## Hf4Mn2Fe5Co (C2/m)
HSE results
remark: doubtful: it includes the strain energy of another functional's geometry
formation energy: 0.04 eV/atom

## Ta3CSe3 (R-3), 2D slab, 1 layer thick
DFT-LDA results
remark: doubtful: it includes the strain energy of another functional's geometry
formation energy: -0.70 eV/atom

## Ti2Al (P63/mmc)
r2SCAN+rVV10 results
formation energy: -0.35 eV/atom

## VFe8 (I4/mmm)
GGA-PBEsol results
remark: doubtful
formation energy: -0.07 eV/atom